{"compound": "ScPb2TaO6", "space_group": "Pmm2", "system": "-2% biaxial strain in the (001) plane", "method": "GGA-PBEsol", "total energy per atom referenced to zero strain [meV/atom]": 10.87, "avg. in-plane stress (+ = tension) [GPa]": -6.304}
{"compound": "VTi2HfO8", "space_group": "No. 3", "system": "uniaxial strain ε = -1% along [010]", "method": "PET-OMat-S (machine-learned potential)", "total energy per atom referenced to zero strain [meV/atom]": 0.551, "applied uniaxial stress (σ > 0 for tension) [GPa]": -1.410}
{"compound": "ordered In0.8Al0.2N", "space_group": "No. 12", "system": "(001) plane strained biaxially by +2%, remaining dimensions unchanged", "method": "GGA-PBEsol", "remark": "doubtful", "total energy per atom referenced to zero strain [meV/atom]": 11.91}
{"compound": "Cd4SSe2Te", "space_group": "No. 156", "system": "under biaxial strain of -0.5% in the (0001) plane", "method": "PET-OMat-S (machine-learned potential)", "total energy per atom referenced to zero strain [meV/atom]": 0.344, "avg. in-plane stress (+ = tension) [GPa]": -0.375}
{"compound": "Ga2In4P3As3", "space_group": "No. 8", "system": "under biaxial strain of -1.5% in the (001) plane", "method": "PET-OMat-S+D3(BJ) (machine-learned potential)", "total energy per atom referenced to zero strain [meV/atom]": 4.456, "avg. in-plane stress (+ = tension) [GPa]": -1.921}
{"compound": "half-Heusler PtTiGe", "space_group": "No. 216", "system": "under biaxial strain of +0.5% in the (111) plane", "method": "r²SCAN", "total energy per atom referenced to zero strain [meV/atom]": 0.847, "avg. in-plane stress (+ = tension) [GPa]": 1.541}
{"compound": "Ti2WHfO8", "space_group": "No. 25", "system": "under biaxial strain of -1.5% in the (001) plane", "method": "PET-MAD-S 1.6 (machine-learned potential)", "total energy per atom referenced to zero strain [meV/atom]": 2.027, "avg. in-plane stress (+ = tension) [GPa]": -1.445}
{"compound": "Hf3Ti2Ga3", "space_group": "P63/mcm", "system": "+1.2% biaxial strain in the (0001) plane", "method": "r²SCAN", "total energy per atom referenced to zero strain [meV/atom]": 4.827, "avg. in-plane stress (+ = tension) [GPa]": 3.730}
{"compound": "Zr2SrBaO6", "space_group": "No. 123", "system": "(001) plane strained biaxially by +1.5%, remaining dimensions unchanged", "method": "GGA-PBE", "total energy per atom referenced to zero strain [meV/atom]": 7.010, "avg. in-plane stress (+ = tension) [GPa]": 5.170}
{"compound": "GaIn3Te3Se", "space_group": "No. 71", "system": "+2.4% uniaxial deformation along [100], cell otherwise fixed", "method": "r²SCAN", "remark": "doubtful", "total energy per atom referenced to zero strain [meV/atom]": 4.299}
{"compound": "VNbO5", "space_group": "No. 31", "system": "uniaxial strain ε = -3% along [010]", "method": "PET-OMat-S (machine-learned potential)", "total energy per atom referenced to zero strain [meV/atom]": 3.911, "applied uniaxial stress (σ > 0 for tension) [GPa]": -3.447}
{"compound": "Sn2S3Se", "space_group": "Imm2", "system": "-0.75% biaxial strain in the (001) plane", "method": "PBE+D3(BJ)", "total energy per atom referenced to zero strain [meV/atom]": 0.607, "avg. in-plane stress (+ = tension) [GPa]": -0.536}
{"compound": "SnTiS4", "space_group": "No. 7", "system": "under biaxial strain of -1.2% in the (001) plane", "method": "GGA-PBEsol", "total energy per atom referenced to zero strain [meV/atom]": 2.288, "avg. in-plane stress (+ = tension) [GPa]": -1.352}
{"compound": "CuPt-ordered InAs0.5Sb0.5", "system": "(10-10) plane strained biaxially by +1%, remaining dimensions unchanged", "method": "GGA-PBEsol", "total energy per atom referenced to zero strain [meV/atom]": 2.116, "avg. in-plane stress (+ = tension) [GPa]": 1.079}
{"compound": "CoNi3Si8", "space_group": "C2/m", "system": "+2% biaxial strain in the (100) plane", "method": "CHGNet 0.3.0 (machine-learned potential)", "total energy per atom referenced to zero strain [meV/atom]": 2.685, "avg. in-plane stress (+ = tension) [GPa]": 1.672}
{"compound": "HgCdSTe", "space_group": "No. 25", "system": "under biaxial strain of -1% in the (001) plane", "method": "GGA-PBE", "total energy per atom referenced to zero strain [meV/atom]": 0.893, "avg. in-plane stress (+ = tension) [GPa]": -0.416}
{"compound": "BST50", "space_group": "No. 225", "system": "+1.6% uniaxial deformation along [001], cell otherwise fixed", "method": "GGA-PBE", "total energy per atom referenced to zero strain [meV/atom]": 2.713, "applied uniaxial stress (σ > 0 for tension) [GPa]": 4.337}
{"compound": "ordered In0.5Ga0.5As", "space_group": "No. 156", "system": "under biaxial strain of +1.5% in the (11-20) plane", "method": "r²SCAN", "total energy per atom referenced to zero strain [meV/atom]": 4.259, "avg. in-plane stress (+ = tension) [GPa]": 1.833}
{"compound": "ordered MoS1.5Se0.5", "system": "2D sheet, isotropic in-plane strain of +2.4%", "method": "GFN1-xTB (tight binding)", "total energy per atom referenced to zero strain [meV/atom]": 11.34, "avg. in-plane σ2D (tension > 0) [N/m]": 2.311}
{"compound": "TaNb2TiC4", "space_group": "No. 10", "system": "uniaxial strain ε = +1.2% along [010]", "method": "PET-MAD-S 1.6 (machine-learned potential)", "total energy per atom referenced to zero strain [meV/atom]": 1.586, "applied uniaxial stress (σ > 0 for tension) [GPa]": 4.082}
{"compound": "BiAgSr", "space_group": "No. 194", "system": "sheared by +3.38% between the [11-20] and [0001] axes", "method": "GGA-PBE", "total energy per atom referenced to zero strain [meV/atom]": 1.946, "shear stress [GPa]": 0.600}
{"compound": "Al4HgNi", "space_group": "No. 166", "system": "under biaxial strain of -2% in the (0001) plane", "method": "MACE-MPA-0 (machine-learned potential)", "total energy per atom referenced to zero strain [meV/atom]": 6.668, "avg. in-plane stress (+ = tension) [GPa]": -3.022}
{"compound": "cubic barium titanate", "space_group": "No. 221", "system": "(001) plane strained biaxially by +1.6%, remaining dimensions unchanged", "method": "r²SCAN", "remark": "doubtful", "total energy per atom referenced to zero strain [meV/atom]": 8.274}
{"compound": "Ga2MnLa", "space_group": "No. 123", "system": "under biaxial strain of +1.2% in the (001) plane", "method": "MACE-MPA-0 (machine-learned potential)", "total energy per atom referenced to zero strain [meV/atom]": 1.564, "avg. in-plane stress (+ = tension) [GPa]": 1.042}